Relaxed structures from a DFT study of these cases:
- Fe on Ga's site with added H near the interface of Si3N4 on the polar faces of GaN
- Fe on Ga's site near the interface of Si3N4 on the polar faces of GaN

They can include metastable forms and reference structures, such as a clean host or a free molecule. Learned potentials proposed many of the starting structures, and made any amorphous part.

A periodic cell (FeGa74H22N146Si50, charge -2), relaxed in r2SCAN:
293
Lattice="11.4786 0 0 -0.4415 11.4701 0 -0.2932 -0.2245 23.9293" pbc="T T T"
H 7.25 10.303 0.007
N 10.168 1.229 0.429
N 0.04 6.627 0.531
N 9.189 4.403 0.677
N 1.697 0.434 0.817
N 7 1.964 0.775
N 3.846 2.714 0.832
N 0.768 3.568 0.828
N 6.14 4.976 0.759
N 3.069 5.771 0.837
N 2.18 8.853 0.81
N 10.549 9.634 0.761
N 4.312 11.091 0.77
N 8.311 7.352 0.911
N 5.274 8.072 0.874
N 7.425 10.403 0.994
Ga 8.742 2.497 1.258
Ga 10.143 7.84 1.34
Ga 9.242 10.969 1.31
Ga 6.541 0.274 1.447
Ga 3.382 0.9 1.45
Ga 0.411 1.677 1.352
Ga 5.703 3.166 1.412
Ga 10.955 4.873 1.421
Ga 4.758 6.258 1.413
Ga 1.795 7.024 1.353
Ga 0.854 10.182 1.37
Ga 2.591 4.088 1.464
Ga 7.854 5.559 1.461
Ga 7.007 8.613 1.547
Ga 3.93 9.335 1.478
N 0.364 1.746 3.315
N 8.804 2.505 3.262
N 10.974 4.833 3.333
N 1.703 7.082 3.326
N 10.117 7.846 3.288
N 0.835 10.125 3.333
N 9.233 10.939 3.275
N 6.547 0.198 3.389
N 3.495 0.95 3.388
N 5.668 3.259 3.364
N 2.579 4.002 3.399
N 7.884 5.548 3.371
N 4.823 6.313 3.373
N 7.012 8.611 3.442
N 3.93 9.365 3.388
Ga 1.697 0.461 3.967
Ga 10.103 1.234 3.993
Ga 7.025 1.993 3.975
Ga 3.913 2.735 4.031
Ga 0.809 3.51 4.003
Ga 9.219 4.267 3.993
Ga 6.115 5.031 4.027
Ga 3.032 5.807 3.99
Ga -0.044 6.606 4.017
Ga 8.363 7.337 4.015
Ga 2.143 8.854 3.995
Ga 10.546 9.647 3.963
Ga 7.471 10.424 4.008
Ga 5.243 8.082 4.055
Ga 4.361 11.156 4.057
N 1.713 0.485 5.917
N 10.107 1.222 5.941
N 7.022 1.982 5.934
N 9.224 4.276 5.934
N 3.03 5.806 5.944
N -0.056 6.589 5.948
N 8.353 7.347 5.935
N 2.165 8.862 5.924
N 10.564 9.652 5.898
N 7.473 10.407 5.94
N 3.918 2.749 5.974
N 0.816 3.516 5.951
N 6.128 5.034 5.96
N 5.237 8.091 5.978
N 4.363 11.159 5.994
Ga 0.853 10.163 6.535
Ga 6.59 0.193 6.621
Ga 3.464 0.968 6.625
Ga 0.388 1.729 6.624
Ga 8.783 2.486 6.601
Ga 5.692 3.244 6.602
Ga 2.584 4.025 6.605
Ga 10.987 4.803 6.605
Ga 7.9 5.567 6.582
Ga 4.793 6.3 6.606
Ga 1.714 7.093 6.594
Ga 10.111 7.902 6.632
Ga 7.019 8.622 6.581
Ga 3.91 9.368 6.616
Ga 9.249 10.891 6.641
N 8.779 2.491 8.545
N 5.685 3.236 8.547
N 7.881 5.572 8.509
N 4.785 6.282 8.549
N 1.719 7.098 8.532
N 10.09 7.927 8.527
N 6.981 8.611 8.507
N 1.018 10.21 8.463
N 9.238 10.882 8.546
N 6.573 0.174 8.574
N 3.476 0.986 8.574
N 0.405 1.736 8.591
N 2.581 4.023 8.559
N 10.997 4.81 8.55
N 3.916 9.353 8.552
H 0.029 9.932 8.762
Ga 9.207 4.305 9.131
Ga -0.088 6.674 9.141
Ga 8.368 7.402 9.144
Ga 5.248 8.078 9.143
Ga 10.106 1.161 9.191
Ga 7.014 1.961 9.19
Ga 3.912 2.762 9.213
Ga 0.825 3.525 9.239
Ga 6.142 5.022 9.158
Ga 3.004 5.807 9.199
Ga 2.155 8.857 9.229
Ga 7.528 10.35 9.212
Ga 4.341 11.142 9.172
Ga 1.726 0.469 9.286
Fe 10.156 9.589 9.833
N 10.049 1.262 11.137
N 9.184 4.336 11.061
N 6.116 4.979 11.11
N 2.99 5.811 11.149
N -0.068 6.627 11.066
N 8.283 7.325 11.064
N 5.234 8.044 11.083
N 4.258 11.104 11.117
N 6.982 1.962 11.166
N 3.893 2.776 11.174
N 0.818 3.527 11.239
N 2.149 8.848 11.188
N 7.368 10.399 11.19
N 1.744 0.465 11.274
Ga 10.948 4.871 11.642
N 10.595 9.847 11.626
Ga 6.453 0.159 11.726
Ga 8.768 2.562 11.701
Ga 7.844 5.599 11.729
Ga 4.784 6.254 11.7
Ga 10.055 7.931 11.683
Ga 6.992 8.583 11.709
Ga 3.932 9.285 11.747
Ga 3.501 0.99 11.848
Ga 0.335 1.706 11.845
Ga 5.664 3.224 11.77
Ga 1.652 7.07 11.809
Ga 9.098 10.994 11.824
Ga 2.585 4.062 11.913
Ga 0.95 10.141 12.039
H 0.203 1.541 13.391
H 3.868 1.179 13.468
N 6.064 -0.028 13.56
N 8.924 2.941 13.567
N 10.784 5.182 13.59
N 4.992 6.096 13.604
N 9.977 7.775 13.615
N 6.973 8.266 13.608
N 8.051 5.75 13.658
N 1.394 7.132 13.748
N 2.936 4.259 13.801
N 4.063 8.664 13.759
N 5.562 3.144 13.858
N 8.971 0.023 13.978
H -0.025 4.515 13.993
N 1.629 9.827 14.003
H 6.533 3.379 14.094
Si 9.137 4.56 14.086
Si 8.392 7.397 14.14
H 4.267 9.607 14.126
Si -0.232 6.827 14.248
Si 5.49 7.597 14.196
Si 4.546 4.639 14.345
H 0.431 2.649 14.449
Si 5.516 1.314 14.541
Si 2.39 8.329 14.489
H 9.283 10.966 14.457
Si 6.92 11.188 14.633
Si 8.788 1.707 14.728
N 0.542 3.375 15.165
N 7.189 1.385 15.284
Si 2.164 3.888 15.264
Si 0.901 10.586 15.267
N 1.501 0.797 15.517
N 10.671 10.621 15.687
N 9.198 4.321 15.76
N 4.618 0.429 15.92
N 10.066 1.825 15.929
N 3.356 2.718 15.854
N 5.689 7.628 15.915
N 8.464 7.852 15.857
N 6.563 10.164 15.934
N -0.391 6.78 16.014
N 4.699 4.816 16.084
Si 10.601 3.444 16.176
N 2.8 8.021 16.189
Si -0.128 0.788 16.272
Si 3 1.158 16.29
H 9.054 5.122 16.359
N 1.946 5.237 16.401
Si 7.031 8.579 16.431
Si 9.801 7.578 16.889
Si 4.374 7.91 16.908
N 1.292 10.029 16.922
Si 5.249 10.848 16.917
H 6.391 2.026 17.034
Si 4.53 3.325 16.975
Si 0.493 5.743 17.145
Si 3.443 5.378 17.198
Si -0.363 10.188 17.305
N 11.068 4.197 17.616
Si 2.51 9.15 17.607
N 4.247 9.555 17.551
N 5.688 2.342 17.713
H 6.808 6.034 17.836
N 2.574 1.342 17.939
N 10.304 8.904 17.945
N -0.156 0.306 18.007
N 9.395 6.429 18.088
N 4.064 6.676 18.107
N 6.854 0.107 18.172
N 3.494 3.989 18.199
N 7.087 8.754 18.151
H 2.009 0.611 18.342
H 8.758 2.125 18.615
N 0.606 6.733 18.59
Si 7.925 5.981 18.79
Si 2.663 2.723 18.936
Si 7.37 10.346 18.874
Si 10.059 3.875 19.049
Si 5.92 1.263 19.14
N 9.634 2.194 19.129
N 8.351 4.415 19.331
N 2.107 8.833 19.346
Si 10.358 0.674 19.42
Si 10.565 6.502 19.368
N 8.975 10.659 19.51
Si 10.109 9.285 19.644
Si 6.501 8.114 19.714
Si 4.276 6.263 19.823
N 4.974 -0.069 19.947
Si 1.604 7.253 19.943
N 1.285 3.017 19.961
N 3.795 2.299 20.131
N 10.921 4.968 20.076
N 5.429 4.891 20.164
N 7.498 6.85 20.245
N 2.564 5.846 20.275
N 9.901 7.759 20.319
N 4.895 7.91 20.274
N 6.636 9.744 20.312
N 6.394 2.464 20.361
Si 7.114 4.025 20.433
N 2.14 0.307 20.513
Si 1.117 4.642 20.61
N -0.029 9.878 20.602
Si 1.717 10.052 20.586
Si 3.773 0.735 20.793
Si 4.893 3.359 20.752
Si 4.781 9.73 20.798
N 10.987 0.926 21.134
Si 1.127 1.589 21.053
H -0.388 10.695 21.113
Si 8.694 7.362 21.467
H 0.166 8.223 21.521
N 0.706 7.358 21.562
N 3.14 9.869 21.675
Si 7.261 10.089 21.909
N 8.362 0.28 22.143
N 7.367 4.289 22.168
N 0.772 4.823 22.316
N 8.205 8.741 22.308
N 4.522 3.63 22.41
N 9.546 6.019 22.358
N 5.531 10.143 22.396
H 7.569 0.81 22.525
N 4.081 0.934 22.467
Si 9.806 1.252 22.502
N 1.678 2.297 22.531
N 10.125 3.028 22.511
H 5.505 6.108 22.556
Si -0.162 6.231 22.65
Si 8.972 4.388 22.835
Si 5.793 4.712 22.944
Si 3.432 2.401 23.044
Si 0.383 3.347 23.041
Si 4.056 10.824 22.957
H 1.947 8.624 23.717
H 10.182 9.395 23.67
H 7.961 7.273 23.83
H 5.018 7.896 23.784

A periodic cell (FeGa74H22N146Si50, charge -2), relaxed in r2SCAN:
293
Lattice="11.4786 0 0 -0.4415 11.4701 0 -0.2932 -0.2245 23.9293" pbc="T T T"
H 7.21 10.307 0.008
N 10.161 1.223 0.427
N 0.034 6.618 0.53
N 9.181 4.393 0.673
N 1.688 0.422 0.808
N 6.988 1.954 0.779
N 3.838 2.704 0.833
N 0.764 3.557 0.825
N 6.13 4.966 0.76
N 3.063 5.763 0.836
N 2.17 8.846 0.809
N 10.536 9.624 0.758
N 4.302 11.083 0.775
N 8.296 7.343 0.91
N 5.259 8.067 0.877
N 7.409 10.398 0.992
Ga 8.731 2.486 1.255
Ga 1.791 7.017 1.349
Ga 10.131 7.829 1.331
Ga 9.228 10.961 1.302
Ga 0.405 1.665 1.351
Ga 5.692 3.156 1.415
Ga 10.947 4.859 1.411
Ga 4.75 6.251 1.414
Ga 0.841 10.173 1.368
Ga 6.526 0.268 1.458
Ga 3.368 0.89 1.454
Ga 2.587 4.079 1.463
Ga 7.844 5.546 1.456
Ga 6.992 8.608 1.543
Ga 3.916 9.33 1.487
N 0.356 1.73 3.313
N 8.79 2.492 3.257
N 10.963 4.812 3.319
N 1.699 7.076 3.321
N 10.102 7.826 3.281
N 0.815 10.111 3.33
N 9.216 10.928 3.268
N 6.529 0.188 3.4
N 3.473 0.936 3.393
N 5.651 3.244 3.368
N 2.574 3.992 3.397
N 7.869 5.528 3.366
N 4.814 6.307 3.376
N 6.995 8.606 3.44
N 3.911 9.358 3.398
Ga 1.678 0.437 3.987
Ga 10.092 1.223 3.986
Ga 7.013 1.983 3.979
Ga 3.896 2.717 4.04
Ga 0.804 3.495 3.992
Ga 9.209 4.25 3.986
Ga 6.097 5.015 4.025
Ga 3.023 5.797 3.989
Ga -0.045 6.582 3.985
Ga 8.337 7.32 3.991
Ga 2.12 8.851 4.011
Ga 10.527 9.635 3.952
Ga 7.458 10.418 4.01
Ga 5.226 8.078 4.06
Ga 4.339 11.149 4.07
N 1.677 0.447 5.933
N 10.096 1.21 5.929
N 7.01 1.974 5.939
N 0.815 3.507 5.934
N 9.214 4.256 5.93
N 3.024 5.796 5.944
N -0.051 6.55 5.913
N 8.314 7.317 5.913
N 2.132 8.859 5.941
N 10.518 9.614 5.886
N 7.456 10.404 5.948
N 3.896 2.722 5.984
N 6.106 5.015 5.959
N 5.223 8.091 5.987
N 4.335 11.154 6.008
Ga 10.093 7.835 6.503
Ga 6.564 0.189 6.619
Ga 0.378 1.725 6.617
Ga 8.777 2.464 6.61
Ga 5.669 3.224 6.606
Ga 2.576 4.015 6.607
Ga 10.983 4.775 6.589
Ga 7.88 5.534 6.565
Ga 4.784 6.295 6.605
Ga 1.708 7.083 6.59
Ga 7.007 8.619 6.576
Ga 3.879 9.363 6.626
Ga 0.786 10.131 6.627
Ga 9.24 10.886 6.64
Ga 3.415 0.944 6.658
N 10.056 7.703 8.408
N 10.996 4.781 8.538
N 7.867 5.541 8.497
N 4.793 6.294 8.548
N 1.719 7.081 8.529
N 6.996 8.623 8.515
N 0.801 10.128 8.526
N 6.553 0.176 8.574
N 3.398 0.955 8.612
N 0.398 1.782 8.56
N 8.778 2.478 8.554
N 5.663 3.22 8.552
N 2.592 4.028 8.563
N 3.875 9.352 8.563
N 9.258 10.89 8.55
H 10.323 8.674 8.749
Ga 9.209 4.282 9.127
Ga -0.041 6.582 9.136
Ga 8.308 7.336 9.118
Ga 5.232 8.098 9.142
Ga 10.152 1.154 9.225
Ga 7.012 1.963 9.193
Ga 3.886 2.732 9.221
Ga 0.84 3.519 9.237
Ga 6.123 5.006 9.156
Ga 3.018 5.81 9.2
Ga 2.065 8.886 9.221
Ga 7.525 10.392 9.187
Ga 4.302 11.145 9.177
Ga 1.573 0.385 9.327
Fe 10.725 10.178 9.787
N 8.362 7.407 11.033
N 9.198 4.375 11.055
N 6.153 5.019 11.105
N 3.011 5.83 11.15
N -0.057 6.662 11.056
N 5.262 8.072 11.083
N 4.293 11.118 11.124
N 10.059 1.324 11.17
N 6.993 1.98 11.166
N 3.92 2.799 11.186
N 0.836 3.558 11.241
N 2.146 8.872 11.2
N 7.456 10.421 11.164
N 1.768 0.491 11.382
Ga 10.963 4.894 11.647
Ga 6.502 0.161 11.714
Ga 8.766 2.605 11.709
Ga 7.884 5.658 11.712
Ga 4.805 6.278 11.701
Ga 10.115 7.974 11.718
Ga 7.021 8.622 11.705
Ga 3.937 9.302 11.742
N 10.58 9.822 11.661
Ga 5.692 3.258 11.783
Ga 1.675 7.089 11.811
Ga 3.535 1.011 11.85
Ga 0.351 1.745 11.883
Ga 2.604 4.079 11.92
Ga 9.151 11.066 11.883
Ga 0.959 10.169 12.1
H 0.156 1.609 13.425
N 6.101 -0.061 13.54
H 4.029 1.246 13.539
N 8.916 2.968 13.575
N 10.797 5.192 13.591
N 8.069 5.777 13.64
N 5.003 6.119 13.604
N 9.998 7.782 13.64
N 6.994 8.283 13.599
N 1.409 7.133 13.749
N 5.597 3.192 13.843
N 2.955 4.271 13.805
N 4.071 8.679 13.758
N 8.992 0.034 13.978
H -0.016 4.519 13.994
N 1.627 9.822 14.021
H 6.564 3.417 14.098
Si 9.143 4.581 14.088
Si 8.408 7.415 14.147
H 4.273 9.624 14.121
Si 5.504 7.619 14.192
Si 4.571 4.653 14.341
Si -0.213 6.829 14.263
H 0.436 2.664 14.449
Si 5.476 1.294 14.486
Si 2.403 8.329 14.496
H 9.302 10.99 14.478
Si 6.933 11.196 14.637
Si 8.782 1.726 14.728
N 0.554 3.388 15.171
N 7.181 1.388 15.264
Si 2.18 3.893 15.267
Si 0.904 10.591 15.281
N 1.507 0.802 15.518
N 10.675 10.629 15.697
N 9.21 4.346 15.76
N 4.621 0.409 15.916
N 10.068 1.838 15.928
N 3.368 2.717 15.851
N 5.7 7.639 15.912
N 8.474 7.858 15.864
N 6.58 10.17 15.939
N -0.376 6.783 16.025
N 4.712 4.818 16.084
Si 10.608 3.456 16.175
N 2.81 8.026 16.193
Si -0.125 0.8 16.274
Si 3.013 1.155 16.289
H 9.073 5.142 16.368
N 1.96 5.24 16.408
Si 7.041 8.586 16.438
Si 9.813 7.582 16.896
Si 4.385 7.912 16.911
N 1.298 10.033 16.933
Si 5.256 10.849 16.916
H 6.389 2.008 17.018
Si 4.544 3.322 16.968
Si 3.46 5.377 17.201
Si 0.506 5.742 17.154
Si -0.359 10.198 17.315
N 11.073 4.2 17.62
Si 2.519 9.152 17.612
N 4.258 9.553 17.559
N 5.697 2.333 17.705
H 6.814 6.038 17.834
N 2.584 1.341 17.937
N -0.154 0.316 18.011
N 10.313 8.908 17.952
N 9.401 6.433 18.092
N 4.078 6.676 18.108
N 6.862 0.106 18.176
N 3.51 3.985 18.198
N 7.094 8.754 18.157
H 2.022 0.609 18.342
H 8.756 2.127 18.621
N 0.611 6.732 18.598
Si 7.93 5.984 18.79
Si 2.672 2.723 18.933
Si 7.375 10.346 18.88
Si 5.926 1.262 19.138
N 9.633 2.196 19.134
Si 10.061 3.876 19.051
N 8.354 4.418 19.332
N 2.113 8.831 19.349
Si 10.358 0.677 19.423
Si 10.57 6.501 19.373
N 8.98 10.659 19.514
Si 6.505 8.114 19.718
Si 10.114 9.285 19.651
Si 4.282 6.263 19.826
N 4.979 -0.071 19.949
Si 1.61 7.252 19.948
N 1.292 3.016 19.958
N 3.798 2.297 20.133
N 10.925 4.966 20.079
N 5.431 4.89 20.168
N 7.501 6.849 20.247
N 2.57 5.844 20.277
N 9.905 7.759 20.324
N 4.899 7.909 20.279
N 6.639 9.743 20.317
N 6.396 2.465 20.358
Si 7.114 4.027 20.431
N 2.144 0.304 20.511
Si 1.122 4.639 20.61
N -0.025 9.876 20.608
Si 1.722 10.05 20.589
Si 3.777 0.733 20.793
Si 4.895 3.356 20.752
Si 4.784 9.729 20.801
Si 1.132 1.587 21.049
N 10.991 0.925 21.134
H -0.382 10.695 21.117
Si 8.696 7.359 21.469
H 0.172 8.22 21.527
N 0.709 7.354 21.566
N 3.142 9.865 21.679
Si 7.262 10.086 21.914
N 8.363 0.277 22.141
N 7.365 4.287 22.168
N 0.774 4.817 22.316
N 8.207 8.736 22.313
N 4.52 3.625 22.411
N 9.546 6.013 22.357
N 5.532 10.14 22.401
H 7.568 0.808 22.519
N 4.082 0.929 22.468
Si 9.805 1.248 22.501
N 1.679 2.293 22.529
N 10.124 3.025 22.51
H 5.503 6.104 22.561
Si -0.162 6.224 22.649
Si 8.97 4.382 22.833
Si 5.789 4.706 22.945
Si 3.43 2.394 23.044
Si 0.383 3.341 23.038
Si 4.054 10.819 22.96
H 1.942 8.621 23.717
H 10.169 9.385 23.666
H 7.943 7.264 23.829
H 4.997 7.891 23.786

A periodic cell (FeGa74H22N146Si50, charge -1, net moment 1 μB), relaxed in r2SCAN:
293
Lattice="11.4786 0 0 -0.4415 11.4701 0 -0.2932 -0.2245 23.9293" pbc="T T T"
H 7.232 10.305 0.017
N 10.161 1.232 0.44
N 0.034 6.629 0.541
N 9.184 4.405 0.684
N 1.688 0.434 0.826
N 6.993 1.967 0.787
N 3.84 2.715 0.838
N 0.763 3.568 0.835
N 6.133 4.98 0.764
N 2.17 8.857 0.823
N 10.54 9.636 0.772
N 4.303 11.092 0.779
N 3.06 5.776 0.852
N 8.305 7.355 0.92
N 5.266 8.078 0.886
N 7.415 10.405 1.004
Ga 8.736 2.501 1.255
Ga 10.135 7.841 1.345
Ga 9.232 10.972 1.312
Ga 6.529 0.277 1.449
Ga 0.406 1.679 1.358
Ga 5.694 3.171 1.413
Ga 10.951 4.875 1.422
Ga 4.752 6.262 1.416
Ga 1.787 7.029 1.363
Ga 0.844 10.184 1.379
Ga 3.371 0.902 1.455
Ga 2.586 4.089 1.466
Ga 7.847 5.562 1.463
Ga 3.919 9.338 1.489
Ga 6.999 8.614 1.554
N 0.358 1.747 3.326
N 8.795 2.511 3.264
N 10.968 4.837 3.337
N 1.695 7.089 3.341
N 10.108 7.849 3.298
N 0.82 10.126 3.346
N 9.22 10.943 3.283
N 6.532 0.203 3.395
N 3.476 0.952 3.399
N 5.656 3.264 3.368
N 2.573 4.006 3.404
N 7.877 5.554 3.378
N 4.816 6.319 3.381
N 3.915 9.367 3.403
N 7.004 8.613 3.453
Ga 1.683 0.454 3.987
Ga 10.093 1.242 3.986
Ga 7.014 1.999 3.968
Ga 3.902 2.736 4.033
Ga 0.804 3.515 3.999
Ga 9.213 4.272 3.989
Ga 6.105 5.034 4.026
Ga 3.026 5.81 3.989
Ga -0.051 6.609 4.02
Ga 8.357 7.341 4.021
Ga 2.126 8.862 4.014
Ga 10.533 9.65 3.968
Ga 7.455 10.43 4.001
Ga 5.233 8.086 4.06
Ga 4.344 11.16 4.059
N 1.689 0.467 5.945
N 10.094 1.235 5.937
N 7.01 1.992 5.932
N 0.811 3.522 5.948
N 9.218 4.282 5.933
N 3.026 5.809 5.947
N 2.14 8.872 5.949
N 10.531 9.657 5.91
N 7.446 10.416 5.94
N 3.905 2.747 5.978
N 6.12 5.038 5.964
N -0.064 6.594 5.957
N 8.35 7.354 5.952
N 5.23 8.099 5.988
N 4.341 11.164 5.998
Ga 6.562 0.21 6.604
Ga 3.44 0.968 6.632
Ga 0.379 1.739 6.619
Ga 8.77 2.497 6.596
Ga 5.677 3.248 6.599
Ga 2.578 4.028 6.604
Ga 10.982 4.804 6.598
Ga 7.892 5.567 6.574
Ga 4.787 6.305 6.605
Ga 1.712 7.091 6.598
Ga 10.111 7.902 6.633
Ga 7.01 8.629 6.581
Ga 3.894 9.372 6.616
Ga 0.812 10.149 6.606
Ga 9.215 10.914 6.596
N 8.763 2.512 8.542
N 5.671 3.245 8.548
N 10.996 4.812 8.546
N 7.887 5.584 8.506
N 4.79 6.292 8.549
N 1.723 7.084 8.536
N 6.998 8.626 8.52
N 0.886 10.136 8.528
N 9.165 10.933 8.512
N 6.541 0.199 8.562
N 3.442 0.978 8.584
N 0.393 1.755 8.578
N 2.583 4.025 8.559
N 10.125 7.955 8.552
N 3.904 9.355 8.554
Ga 9.21 4.312 9.129
Ga -0.072 6.65 9.139
Ga 8.379 7.388 9.122
Ga 5.246 8.085 9.144
Ga 10.097 1.2 9.191
Ga 7.002 1.982 9.187
Ga 3.898 2.753 9.216
Ga 0.831 3.527 9.233
Ga 6.14 5.029 9.156
Ga 3.013 5.805 9.201
Ga 2.133 8.858 9.218
Ga 7.454 10.397 9.18
Ga 4.311 11.147 9.173
Ga 1.672 0.416 9.28
Fe 10.601 9.86 9.371
H -0.548 11.181 9.925
N 8.352 7.382 11.044
N 10.054 1.259 11.146
N 9.198 4.346 11.056
N 6.145 4.995 11.107
N 3.007 5.809 11.149
N -0.059 6.641 11.065
N 5.252 8.053 11.083
N 4.287 11.098 11.114
N 6.992 1.964 11.159
N 3.902 2.769 11.178
N 0.83 3.533 11.235
N 2.143 8.844 11.187
N 7.447 10.397 11.156
N 1.747 0.442 11.3
N 10.558 9.729 11.496
Ga 10.962 4.874 11.646
Ga 6.494 0.149 11.709
Ga 8.772 2.569 11.701
Ga 7.876 5.632 11.713
Ga 4.8 6.258 11.704
Ga 7.01 8.594 11.707
Ga 3.93 9.285 11.747
Ga 3.514 0.975 11.849
Ga 0.351 1.715 11.85
Ga 5.677 3.23 11.773
Ga 1.671 7.062 11.817
Ga 10.096 7.905 11.75
Ga 2.599 4.059 11.92
Ga 9.152 10.999 11.887
Ga 0.917 10.113 12.043
H 0.2 1.546 13.392
N 6.099 -0.045 13.538
H 3.903 1.167 13.465
N 8.933 2.944 13.56
N 10.794 5.183 13.589
N 8.069 5.76 13.638
N 5.004 6.097 13.604
N 6.985 8.27 13.601
N 1.402 7.121 13.75
N 9.991 7.78 13.658
N 2.945 4.262 13.802
N 4.061 8.669 13.751
N 5.576 3.141 13.854
N 9.008 -0.001 13.958
H -0.018 4.511 13.996
N 1.594 9.812 13.988
H 6.546 3.376 14.094
Si 9.145 4.563 14.082
H 4.265 9.609 14.124
Si 8.397 7.399 14.157
Si 5.495 7.602 14.195
Si 4.556 4.639 14.348
Si -0.218 6.817 14.273
Si 5.535 1.298 14.525
H 0.438 2.649 14.454
Si 2.388 8.326 14.489
H 9.309 10.964 14.489
Si 6.944 11.171 14.624
Si 8.805 1.707 14.718
N 0.548 3.38 15.166
N 7.213 1.368 15.266
Si 2.171 3.889 15.268
Si 0.896 10.585 15.266
N 1.509 0.794 15.512
N 10.668 10.627 15.688
N 3.363 2.718 15.849
N 9.201 4.324 15.754
N 4.634 0.426 15.902
N 10.076 1.826 15.92
N 5.69 7.634 15.911
N 8.463 7.842 15.869
N 6.581 10.161 15.933
N -0.384 6.772 16.028
N 4.707 4.815 16.085
Si 10.605 3.447 16.177
N 2.802 8.026 16.184
Si -0.118 0.793 16.279
Si 3.011 1.157 16.284
H 9.05 5.119 16.36
N 1.952 5.236 16.405
Si 7.034 8.575 16.443
Si 9.806 7.572 16.901
Si 4.375 7.912 16.907
N 1.289 10.023 16.915
Si 5.261 10.849 16.915
H 6.401 2.023 17.041
Si 4.536 3.322 16.975
Si 3.451 5.377 17.202
Si 0.501 5.736 17.159
Si -0.365 10.189 17.308
N 4.249 9.56 17.544
N 11.069 4.194 17.62
Si 2.511 9.153 17.609
N 5.691 2.336 17.712
H 6.81 6.035 17.842
N 2.587 1.337 17.934
N 10.304 8.903 17.948
N -0.152 0.307 18.009
N 9.398 6.424 18.097
N 4.068 6.679 18.106
N 6.855 0.105 18.174
N 3.501 3.985 18.199
N 7.085 8.753 18.158
H 2.032 0.601 18.343
H 8.748 2.124 18.637
N 0.607 6.731 18.598
Si 7.926 5.98 18.798
Si 2.669 2.719 18.936
Si 7.371 10.346 18.882
Si 5.918 1.261 19.146
N 9.635 2.192 19.131
Si 10.059 3.873 19.055
N 8.352 4.414 19.338
N 2.108 8.835 19.346
Si 10.358 0.673 19.424
Si 10.567 6.499 19.378
N 8.977 10.658 19.512
Si 10.11 9.284 19.649
Si 6.502 8.113 19.723
Si 4.278 6.263 19.827
Si 1.607 7.254 19.949
N 4.976 -0.074 19.953
N 1.292 3.016 19.964
N 3.802 2.294 20.13
N 10.924 4.963 20.082
N 5.429 4.89 20.169
N 2.567 5.846 20.278
N 7.499 6.85 20.253
N 9.902 7.759 20.325
N 4.894 7.911 20.278
N 6.638 9.743 20.32
N 6.396 2.462 20.365
Si 7.114 4.024 20.438
N 2.141 0.308 20.514
Si 1.122 4.641 20.614
N -0.028 9.878 20.604
Si 1.718 10.052 20.589
Si 3.775 0.732 20.798
Si 4.894 3.357 20.756
Si 4.781 9.728 20.806
N 10.988 0.926 21.139
Si 1.129 1.589 21.056
H -0.387 10.694 21.118
Si 8.695 7.362 21.474
H 0.168 8.224 21.527
N 0.707 7.359 21.568
N 3.139 9.868 21.681
Si 7.261 10.088 21.918
N 8.363 0.279 22.148
N 7.364 4.29 22.175
N 0.774 4.822 22.323
N 8.206 8.739 22.32
N 4.519 3.63 22.415
N 9.547 6.019 22.365
N 5.53 10.141 22.406
H 7.565 0.814 22.513
N 4.078 0.933 22.473
Si 9.803 1.253 22.504
N 1.676 2.296 22.537
N 10.121 3.029 22.519
H 5.5 6.112 22.561
Si -0.162 6.231 22.654
Si 8.97 4.389 22.84
Si 5.789 4.715 22.946
Si 3.429 2.4 23.048
Si 0.381 3.347 23.045
Si 4.052 10.823 22.962
H 1.937 8.628 23.73
H 10.174 9.396 23.681
H 7.955 7.281 23.839
H 5.009 7.905 23.796
